First-principles data

r2SCAN with HSE06 band edges predicts that substitutional Bi on the Mg site in B1 magnesium monoxide (with the pure elements as reservoirs) (remark: not checked against measurements) has a midgap formation energy of 7.25 eV and a most stable charge state with the Fermi level at midgap of 1 e. rev-vdW-DF2//r2SCAN+rVV10 predicts that MoCl5 adsorbed on a full inhibitor layer of pyridine (bound by pyridine → C5H4N* + ½ H2; 4.7 per nm²), less one molecule per cell, on bare W(110) surface (1.48 nm² cell) (remark: not checked against measurements; the inhibitors move aside, over an unknown barrier) has an adsorption energy of the intact molecule, negative when bound of -4.18 eV. r2SCAN meta-GGA gives an O atom (bonded to 2 Ga and 1 Zn; 3.40 Å from the defect) at an O vacancy (charge 0; the missing O was bonded to 1 Ga and 2 Zn; nearest metals Ga at 1.5 Å, Zn at 1.6 Å, Zn at 2.0 Å, Ga at 3.1 Å and Zn at 3.6 Å) in a-Ga-Zn-O (cation ratio Ga:Zn = 1:2) (remark: not checked against measurements; a learned potential made the glass; with the core hole its sign may differ) an initial-state O 1s binding energy relative to the average for oxygen in the defect-free film of 0.20 eV and an O 1s binding energy shift in the initial-state approximation, relative to the same atom without the defect of -0.09 eV. HSE06 on r2SCAN geometries predicts that an O atom (bonded to 4 In; 3.75 Å from the defect) at an O vacancy (charge +2; the missing O was bonded to 4 In; nearest metals In at 2.2 Å, In at 2.5 Å, In at 2.6 Å, In at 2.6 Å and In at 3.7 Å) in amorphous oxide with a metal composition of In:Ga:Zn = 10:1:1 (remark: such values missed their lab check; a learned potential made the glass) has a ¹⁷O quadrupolar coupling constant C_Q of -1.69 MHz. scalar-relativistic r2SCAN predicts that an isolated system of one neutral potassium atom and one neutral tantalum atom (lowest electronic state found, classical scattering by the repulsive part of the potential, by centre-of-mass energy) (remark: not checked against measurements) has a diffusion cross-section Q⁽¹⁾ at E = 100 eV of 4.31 Å², a diffusion cross-section Q⁽¹⁾ at E = 300 eV of 2.64 Å², a diffusion cross-section Q⁽¹⁾ at E = 1000 eV of 1.42 Å² and a diffusion cross-section Q⁽¹⁾ at E = 3000 eV of 0.737 Å². HSE06 hybrid DFT predicts that O on P's site next to Si on Ga's site in zinc-blende GaP (F-43m) (in its lowest form at each charge) (remark: the pair may not be bound; not checked against measurements) has a (0/2+) charge transition level above the VBM of 0.93 eV, a ∂(ε(+2/0) − E_VBM)/∂P of -47 meV/GPa and a pressure coefficient of the energy separation from the (+2/0) level up to the CBM of 28 meV/GPa. r2SCAN+rVV10 gives polar orthorhombic (Pca21) HfO2 with B on 12.5% of the cation sites and compensating vacancies on 3.12% of the O sites (stress-free, one quasi-random Hf28B4O62 cell) (remark: not checked against measurements) an arithmetic mean of the Voigt and Reuss bulk moduli of 181 GPa and an arithmetic mean of the Voigt and Reuss shear moduli of 85 GPa. r2SCAN+rVV10 predicts that a top Ti atom (originally bonded to 5 O) carrying 3 acac (the surface has 3 H on its O atoms) on bare rutile TiO2(110) (1.15 nm² cell) (remark: a state may be metastable; crowded by its periodic images; sensitive to the slab's thickness) has a Ti Bader charge of 2.37 e, a total net charge on the ligands (Bader) of -1.73 e, an outward movement of the Ti atom of 3.30 Å, a shortest bond distance from the Ti atom to the surface of 1.81 Å and a number of surface atoms still bonded to the Ti atom of 1. PBE0-D3(BJ)//ωB97X-D3(BJ) predicts that the gas-phase dissociative electron attachment e⁻ + tBuNHNH2 → (CH3)2CNHNH2 + CH3⁻ (parent molecule: tert-butylhydrazine) (remark: not checked against measurements) has a thermodynamic energy threshold E_thr at 0 K of 3.31 eV. RPBE//r2SCAN+rVV10 gives the reaction O-SiH3* + N2H4 → O-SiH2(NHNH2)* + H2 (co-reactant's ligand exchange; following O-H* + SiH3(NiPr2) → O-SiH3* + HNiPr2; the grafted Si is bonded to one O of the surface) on low-cristobalite SiO2(101) with 4.9 single silanol groups per square nanometre (1.63 nm² cell) (remark: not checked against measurements) an energy of adsorption before reaction, with negative values for bound states of -0.45 eV, a ΔE_rxn from the separated reactants to the separated products of -0.51 eV, an energy of reaction from isolated reactants to isolated products, at the best site identified of -0.64 eV, a ΔE_rxn from the separated reactants to the adsorbed products, prior to desorption of -0.50 eV and a product desorption energy of -0.01 eV. r2SCAN+rVV10 predicts that a 5-atom W cluster on bare monoclinic HfO2(-111) (lowest flat-lying form) has a minimum W–W distance within the cluster of 2.30 Å, a shortest distance to a surface O atom of 2.02 Å, a cluster charge by Bader (QTAIM) partitioning of 0.89 e, a cluster-projected net spin moment, Hirshfeld scheme of 0.2 μ_B and an adhesion energy relative to the free cluster frozen in its supported geometry (positive = bound) of 9.70 eV. ωB97M-V/SMD//B3LYP-D4 with no outer waters predicts that aqueous [TeO2F(OH)3]²⁻ (octahedral, singlet) has a WBI(Te–F) of 0.35, a smallest Te–O Wiberg index among the oxo groups of 0.87, a largest Wiberg bond order between Te and an oxo ligand of 0.89, a WBI_min(Te–OH) of 0.51 and a largest Te–hydroxide Wiberg bond order of 0.52.